Computed values

r2SCAN meta-GGA gives the (110) surface of TiNb (I4/mmm) (4.9 Å film) an electronic density of states near the Fermi level (within about 0.2 eV) of 1.227 states/eV per atom. PET-OMat-S (machine-learned potential) predicts that Zn2CoFe3Ti6 (I4mm) has a volume per atom of 13.8 A^3/atom. HSE06 hybrid DFT predicts that CuV5 (010) (Cmmm) (slab thickness = 18.0 Å) (remark: doubtful: it includes the strain energy of another functional's geometry) has a surface formation energy of 3.27 J/m². DFT (PBEsol) predicts that the point defect V_Al^× (site 2 of 4) in Al4RuTaTi2 (Pmm2) (32 atoms per supercell, pure elements as reference) has a formation energy E_f of 2.78 eV. DFT (PBEsol) gives V2RuBaO8 (P-3m1) a v_t (polycrystal) of 2.610 km/s and a Debye temperature from elastic wave velocities of 350.5 K. PET-OMAD-S (machine-learned potential) predicts that TlK2Cl3 (Immm) has a B_0 of 19 GPa. r2SCAN meta-GGA predicts that Pb5SnSe5S (Pm) has an electron band mass of 0.14 m0. rev-vdW-DF2 gives a two-dimensional structure of As4S3Te3 (Cm) (1-layer slab) (remark: doubtful) an electron band mass of 0.31 m0. PET-OMat-S (machine-learned potential) predicts that the point defect Sb_Se in AgMgSe2O6 (C2/m) (1 out of 6) has a substitution energy E_sub of 0.11 eV. HSE06 hybrid DFT predicts that Zr substituting for Y in YRh2GaSi (P4/nmm) (1 in 8) (remark: doubtful) has a substitution energy E_sub of 0.67 eV. HISS gives the point defect Ge_V^× (site 1 of 4) in WV6Ge (Amm2) (32 atoms per supercell) an electronic density of states near the Fermi level (within about 0.4 eV) of 0.416 states/eV per atom. optB88-vdW predicts that Ir substituting for Pt in PtSi2 (Pnnm) (1 in 8) (remark: doubtful: it includes the strain energy of another functional's geometry) has a substitution energy E_sub of 0.02 eV.